CoNiCuGa2 (space group P3m1) by AM05 => atomic volume 12.9 Å³ per atom
In₂Sc₂Y₃N₇ (space group I4/mmm) by PBEsol (remark: doubtful: the gap is so narrow that the bands may be inverted) => m_h* (harmonic average over directions) 0.374 m_0
ZnPSe₃ (space group R3̄) by vdW-DF2 => atomic volume 26.1 Å³ per atom
SnNi₈ (space group I4/mmm), (001)-plane biaxial strain: -1.5% by r2SCAN (remark: without LO-TO splitting) => maximum zone-center phonon frequency (no LO-TO splitting) 289 cm^-1
ZnBa₂Te₂F₂ (space group P4̄m2), shear strain of +1.12% between the [001] and [100] directions by PBEsol => strain-induced change in total energy 0.308 meV/atom, shearing stress 0.342 GPa
SnCs₂TeO₆ (space group R3) by SevenNet-l3i5 (machine-learned potential) => elastic stiffness coefficient c44 17.82 GPa, Poisson's ratio (Voigt–Reuss–Hill average) 0.254, v_L (polycrystal) 3.605 km/s, aggregate shear-wave velocity V_S 2.070 km/s, elastic Debye temperature θ_D 250.8 K
CsSnS3 (space group P-1) by r2SCAN => mean electronic dielectric constant ε_∞ 4.344, mean long-wavelength refractive index 2.084
silicon carbide (SiC) (space group Imm2) by HSE06 => calculated minimum direct band gap 2.660 eV [measured: SiC (3C, F-43m): smallest direct gap 6.0 eV (298 K)]
Cs₂SiCl₄Br₂ (space group I4/mmm) by HSE06+BSE => lowest direct exciton binding energy 1.569 eV, lowest bright exciton energy 3.277 eV
TaLaGe (space group P4/nmm) by PET-OMat-S (machine-learned potential) => atomic volume 23.7 Å³ per atom
Hf₃P₄ (space group R3̄m) by r2SCAN (remark: without LO-TO splitting) => maximum zone-center phonon frequency (no LO-TO splitting) 352 cm^-1
cubic perovskite lanthanum ferrite by PET-OMat-S (machine-learned potential) => min. optical phonon freq. at Γ (imag. as negative) -86.05 cm^-1
GaNb₂ (space group I4/mmm) by LDA => atomic volume 16.4 Å³ per atom
Fe₄W (space group I4/mmm) by r2SCAN => calculated E_g 0.00 eV
In2TeSe (space group Cm), +3% uniaxial strain along [010] by HSE06+D3 => calculated E_g 0.93 eV
Zn₂Au₂La (space group I4/mmm), uniaxial [001] strain of +1% by MACE-MPA-0 (machine-learned potential) => min. optical phonon freq. at Γ (imag. as negative) 51.08 cm^-1